Simulation summary

Q: What does PBEsol give for Be on In's site in bixbyite In2O3 (space group Ia-3) (C2-symmetric In site, charge -1, Be relaxed off the site)?
A: The distance from Be to O (the 4th nearest O among the neighbors of Be and of its starting site) is 2.86 Å, the stretching force constant between Be and O (the 4th nearest O among the neighbors of Be and of its starting site) is -1.1 eV/Å², the distance from Be to O (the 5th nearest O among the neighbors of Be and of its starting site) is 2.92 Å, the stretching force constant between Be and O (the 5th nearest O among the neighbors of Be and of its starting site) is -1.0 eV/Å², the distance from Be to O (the 6th nearest O among the neighbors of Be and of its starting site) is 3.12 Å and the stretching force constant between Be and O (the 6th nearest O among the neighbors of Be and of its starting site) is -1.0 eV/Å².

Task: estimate the r2SCAN result for Be on Zn's site in wurtzite ZnO (space group P63mc) (neutral).
Answer: distance from Be to O (the nearest O) 1.70 Å, stretching force constant between Be and O (the nearest O) 2.5 eV/Å², distance from Be to O (the 2nd to 4th nearest O) 1.71 Å and stretching force constant between Be and O (the 2nd to 4th nearest O) 2.1 eV/Å²